First-principles data

| formula | symmetry | case | method | energy of formation of a 5 nm nanocrystal based on surface slabs optimised with an ML potential instead of DFT [eV per atom] |
|---|---|---|---|---|
| orthorhombic NbAgO3 | No. 63 | face: (1 3 1) | r2SCAN+rVV10, with faces that a learned potential relaxed and DFT didn't | -2.010 |
| orthorhombic ordered Ga0.2Al0.8Sb | No. 44 | - | r2SCAN+rVV10, with faces that a learned potential relaxed and DFT didn't | -0.047 |
| orthorhombic Mn2B3 | No. 63 | face: (0 1 0) | r2SCAN, with faces that a learned potential relaxed and DFT didn't | -0.192 |
| monoclinic AlNi3O6 | No. 11 | - | r2SCAN, with faces that a learned potential relaxed and DFT didn't | -1.446 |
| Sc3Ir2In3 | P-62m | - | r2SCAN, with faces that a learned potential relaxed and DFT didn't | -0.514 |
| orthorhombic ZnHf4N2 | No. 63 | - | r2SCAN, with faces that a learned potential relaxed and DFT didn't | -0.965 |
| Y2Mo3Ge4 | Pnma | - | r2SCAN, with faces that a learned potential relaxed and DFT didn't | -0.305 |
| Ni(C2H3N)2Br2·4H2O | P21/c | - | r2SCAN+rVV10, with faces that a learned potential relaxed and DFT didn't | -0.554 |
| rhombohedral Ni4BaO8 | No. 166 | - | r2SCAN+U, with faces that a learned potential relaxed and DFT didn't | -1.151 |
| tetragonal ZnCN2 | No. 122 | - | r2SCAN, with faces that a learned potential relaxed and DFT didn't | -0.074 |
| cubic HgPdEr4 | No. 216 | face: (1 0 0) | r2SCAN+rVV10, with faces that a learned potential relaxed and DFT didn't | -0.341 |
| InNbS2 | P-6m2 | - | r2SCAN+rVV10, with faces that a learned potential relaxed and DFT didn't | -0.913 |
| hexagonal Y10Sb3Te3 | No. 189 | face: (0 0 1) | r2SCAN+rVV10, with faces that a learned potential relaxed and DFT didn't | -0.905 |
| Ba2SiSe2S2 | P21/m | - | r2SCAN+rVV10, with faces that a learned potential relaxed and DFT didn't | -1.733 |
| tetragonal Hf2Ba3O7 | No. 139 | - | r2SCAN+U, with faces that a learned potential relaxed and DFT didn't | -3.464 |
| orthorhombic VBa2S4 | No. 62 | - | r2SCAN, with faces that a learned potential relaxed and DFT didn't | -1.786 |
| orthorhombic Cr3B4 | No. 71 | - | r2SCAN, with faces that a learned potential relaxed and DFT didn't | -0.188 |
| MgHgSi2P4 | I-4 | - | r2SCAN+rVV10, with faces that a learned potential relaxed and DFT didn't | -0.153 |
| hexagonal Sn3Zr5N | No. 193 | - | r2SCAN, with faces that a learned potential relaxed and DFT didn't | -0.676 |
| yavapaiite-type BaGe(PO4)2 | C2/m | - | r2SCAN+rVV10, with faces that a learned potential relaxed and DFT didn't | -2.517 |
| β′-MoO3 | No. 14 | - | r2SCAN+U, with faces that a learned potential relaxed and DFT didn't | -1.840 |
| tetragonal IrBa2O4 | No. 139 | face: (0 0 1) | r2SCAN+rVV10, with faces that a learned potential relaxed and DFT didn't | -2.077 |
| hexagonal InPtSc | No. 189 | face: (1 0 0) | r2SCAN+rVV10, with faces that a learned potential relaxed and DFT didn't | -0.778 |
| monoclinic Ni2P2O7 | No. 12 | - | r2SCAN+U, with faces that a learned potential relaxed and DFT didn't | -2.015 |